r²SCAN, for the best-conducting or the mean polarisation run on ScHf2N3 [Immm] finished: lowest plasmon energy ħω_p (highest-conductivity or averaged polarization) = 2.85 eV
r²SCAN, for the best-conducting or the mean polarisation run on Zr4Ta2C5 [C2/m] (remark: above a zero of ε1 at 1.64 eV that is too damped to count) finished: lowest plasmon energy ħω_p (highest-conductivity or averaged polarization) = 20.75 eV